DFT results

* Ta2VO7 in C2: r²SCAN+U+rVV10 enthalpy of formation -2.90 eV/atom
* CuMn(CO3)2 in P-1, start: HSE06: DFT (HSE06) HSE06 starting-point band gap for G0W0 2.69 eV
* Fe7Al in Pm-3: r2SCAN incompressibility 154 GPa
* BaSrAu2As2 in Pnnm: r2SCAN elastic shear modulus 34 GPa, modulus of elasticity 87 GPa
* NaNi4O8 in Cmcm: r2SCAN elastic shear modulus 36 GPa, modulus of elasticity 91 GPa
* BaSrY2S5 in Pbam: r2SCAN ρ_calc 3.88 g/cm^3, decomposition energy ΔEd (compound minus competing phases) 50 meV/atom, cohesive energy per atom 5.42 eV/atom
* MnCo5Al6 in Cmmm: r2SCAN max. atomic moment 3.14 μB, magnetization 0.14 T, unsigned degree of spin polarisation at EF 50 %, energy change from FM to the most stable non-FM ordering 10 meV per magnetic atom
* Ti2GeO3 in Imm2: r²SCAN+U cell volume per atom 13.0 Å³ per atom
* TaWMn3Ge in P63mc: r2SCAN incompressibility 210 GPa
* Sn2Se3 in Pnma: r²SCAN+rVV10 incompressibility 28 GPa
* Na2TcPb in P4/nmm: r2SCAN enthalpy of formation -0.10 eV/atom
* YCu3InTc3O12 in R-3: r²SCAN+U cell volume per atom 10.9 Å³ per atom
* AuAl2TiS5 in P21/m: r²SCAN+rVV10 theoretical electronic band gap 0.09 eV
* Y4MnN5 in Cmcm: r2SCAN ρ_calc 5.59 g/cm^3, decomposition energy ΔEd (compound minus competing phases) 187 meV/atom, cohesive energy per atom 5.86 eV/atom, electronic density of states at the Fermi level N(EF) 0.13 per eV per atom
* AgBi2SbO6 in P21/c: r²SCAN+rVV10 cell volume per atom 13.9 Å³ per atom
* V2SiO6 in P21/c: r²SCAN+U (remark: the magnetic order is undecided) max. atomic moment 1.53 μB, magnetization 0.22 T, energy change from FM to the most stable non-FM ordering 0.0 meV per magnetic atom
* SrNi4Si in P21/m: r2SCAN enthalpy of formation -0.29 eV/atom
* BaZnTi2N4 in Ama2: r²SCAN+rVV10 enthalpy of formation -1.31 eV/atom
* Ba5CAs2 in P1: r2SCAN enthalpy of formation -0.85 eV/atom
* MoMn4Fe3 in Fmmm: r2SCAN ρ_calc 7.78 g/cm^3, decomposition energy ΔEd (compound minus competing phases) 168 meV/atom, cohesive energy per atom 3.90 eV/atom, electronic density of states at the Fermi level N(EF) 0.91 per eV per atom
* Mn3CAs in P-4m2: r2SCAN incompressibility 93 GPa
* Be2InSi2N5 in P21: r2SCAN ρ_calc 4.44 g/cm^3, decomposition energy ΔEd (compound minus competing phases) 82 meV/atom, cohesive energy per atom 5.38 eV/atom
* Hf4Os3Au in Im-3m: r2SCAN net magnetization 0.00 μ_B/atom
* RbSbO3 in P-31c: r2SCAN theoretical electronic band gap 3.46 eV